Calculated properties

## silicon vacancy defect on the (101)-oriented surface of ThSi2-type LaSi2 terminated by Si atoms, top atoms rearranged into the most stable geometry found in the bulk-terminated surface cell
RPBE results
remark: not checked against measurements; this form of the face wouldn't be stable in equilibrium
E_f^eff at 300 °C (relative to stoichiometric bulk): 0.09 eV

## monoclinic hafnium dioxide (No. 14), hafnium-site tin neighboring oxygen-site carbon, on O bonded to 3 Hf at 2.08 Å on average, magnetization 0 μB per cell at charge +2 and 1 μB per cell at charge +1, not the lowest-energy form at charge +1
DD-r²SCAN results
remark: it has rearranged away from the named sites; one charge is never the lowest (negative U)
(2+/+) defect level above the top of the valence band: 5.18 eV
(2+/+) defect level below the bottom of the conduction band: 1.40 eV

## aqueous [Mn(C2H5O7P2)(H2O)4]⁻, octahedral, sextet, ligand bound by 2 phosphoryl O, protonated at alcohol O and phosphoryl O; ligand, in any protonation state: 1-hydroxyethane-1,1-diphosphonate
ωB97M-V/SMD//B3LYP-D4 with no outer waters results
HOMO level: -8.784 eV
lowest virtual orbital energy εL (possibly a diffuse state): 0.581 eV
Gibbs energy of solvation in a continuum solvent: -509.6 kJ mol⁻¹
magnitude of the dipole moment with the center of mass as origin: 24.79 D

## uncovered TiN(100) surface, reaction AlMe2(OiPr) → AlMe(OiPr)* + Me* (dissociative adsorption), 1.16 nm² supercell
rev-vdW-DF2//r²SCAN+rVV10 results
remark: r2SCAN+rVV10 missed its lab check on barriers; its electronic state is in doubt
forward reaction barrier from the adsorbed state: 1.90 eV
relative energy of the transition state (zero = separated reactants): -0.54 eV
reverse barrier: 0.01 eV

## amorphous indium gallium zinc oxide with an atomic ratio of In:Ga:Zn = 3:1:1, O atom (bonded to 1 In and 2 Ga; to 2 In and 2 Ga without the defect; 3.68 Å from the defect) at an O vacancy (charge 0; the missing O was bonded to 2 In and 2 Zn; nearest metals Zn at 1.4 Å, Zn at 1.5 Å, In at 2.4 Å, In at 2.6 Å and Zn at 3.6 Å)
HSE06 on r²SCAN geometries results
remark: such values missed their lab check; a learned potential made the glass
¹⁷O quadrupolar coupling constant C_Q: 4.86 MHz

## (EtCp)Rh(COD)/O2 thermal ALD process for Rh on Rh(211), doses: 10 Pa for 2 s then 100 Pa for 10 s, with 5 s purges, cod: 1,5-cyclooctadiene
a mean-field microkinetic model on rev-vdW-DF2 (worse than guessing on published processes) results
remark: this model missed its lab check; depends on steps whose barriers are unknown; every site acts as a step edge in the model; the precursor already loosens a ligand as it lands; the model has no sink for the precursor's carbon, so any that stays limits growth; crowding rests on a rough rule; saturation is unsure, as dense layers rebuild the surface; no growth of Rh, with solid RhO2 favoured; that may be false, as this functional puts deposition too far uphill
net Rh GPC at 100 °C: 0.010 atoms/nm²

## GeO2(110) (rutile, initially clean) following 1:2 O-to-Cl exchange of 5.6 O/nm², reaction O(surface) + Cl2(g) → 2 Cl(surface) + 1/2 O2(g), 1.07 nm² supercell
r²SCAN+rVV10 results
remark: not checked against measurements; a rebuilt layer, which a real surface needn't reach; sensitive to the slab's thickness
ΔEr averaged over coverage from 0 to this value: 0.00 eV

## Ni(CH2CHCH2)2* → Ni(CH2CHCH2)* + CH2CHCH2* on H-precovered (2.6 nm⁻²) Ni/Si-terminated NiSi(111), supercell area of 1.16 nm²
rev-vdW-DF2 results
remark: this method missed its lab check on clean surfaces' barriers; the layer rearranges into a higher form than its reference, and a lower one may exist
transition-state energy relative to the adsorbed reactant: 0.43 eV
transition-state energy referenced to the vapour-phase reactant: -1.88 eV
change in apparent activation energy relative to the clean surface, both measured from the gas phase: 0.72 eV

## Ir(C2H4)(acac) + CH3OH → IrH(C2H4)(CH3O)(acac) (gas phase, oxidative addition), acac: acetylacetonate
ωB97M-V//ωB97X-D3(BJ) results
remark: this method missed its lab check on transition metals' reaction enthalpies
heat of reaction ΔH at 298 K: -115.7 kJ mol⁻¹
ΔrG(100 °C, 1 bar): -50.8 kJ mol⁻¹
ΔrG(200 °C, 1 bar): -33.2 kJ mol⁻¹
ΔrG(300 °C, 1 bar): -15.8 kJ mol⁻¹
ΔrG(400 °C, 1 bar): 1.4 kJ mol⁻¹

## ordered Hf0.5Zr0.5O2 (No. 7), hafnium-site yttrium neighboring hafnium-site tungsten, polar o-phase, (001) planes stacked Hf/Zr/Hf/Zr, q = +1
r2SCAN results
remark: such values missed their lab check, which had only other elements
initial-state Zr 3d BE shift vs. pristine bulk (one atom, 3.1 Å from defect center): 0.24 eV

## atomic H adsorbed on Al/Ni-terminated NiAl(110) precovered with 11.0 H per nm², 1.64 nm² cell
r²SCAN+rVV10//rev-vdW-DF2 results
remark: the same calculation in rev-vdW-DF2 missed its lab check on clean surfaces
E_form (ref. H2(g)): -0.09 eV

## trigonal divanadium nitride (No. 162), bound O–vacancy pair, with the vacancy on the N site,, most favorable of the nonequivalent N sites, O in 6-fold V coordination, counting the cost of creating the vacancy, chemical potentials of O from gaseous O2 and of N from its elemental phase
RPBE on rescaled r²SCAN geometries results
remark: not checked against measurements
E_sol (no ZPE): -0.71 eV
ZPE-corrected solution energy (ZPE from r2SCAN): -0.67 eV